Calculations on the etch step (*O)(*Si)(*SiH)SiF + HF(g) → (*Si)(*SiH)SiF2···*OH (HF adding across the Si-O back bond; O inserted in one of its back bonds) on Si(100)-(2×1), with one H on each dimer atom (1.18 nm² cell) with transition-state theory on r2SCAN+rVV10 (remark: this method missed its lab check on barriers) yield a log10 of the rate of passage through the TS in s⁻¹ per free site from the gas-phase reactant at 1 Torr and 25 °C of -8.8, a log10 of the rate of passage through the TS in s⁻¹ per free site from the gas-phase reactant at 1 Torr and 250 °C of -3.9, a log10 of the rate of passage through the TS in s⁻¹ per free site from the gas-phase reactant at 1 Torr and 600 °C of -1.2, a log10 of the rate constant in s⁻¹ for reaction from the adsorbed state at 25 °C of -5.7, a log10 of the rate constant in s⁻¹ for reaction from the adsorbed state at 250 °C of 1.8 and a log10 of the rate constant in s⁻¹ for reaction from the adsorbed state at 600 °C of 5.8.